DFT results

C9H10N2S2 (space group P-1) was studied in r2SCAN+rVV10, where its formation energy per atom equals 0.01 eV per atom. Within r²SCAN, tetragonal Sc5Co2In2Ga (space group P4/mbm) is found to have a formation energy per atom of -0.39 eV per atom.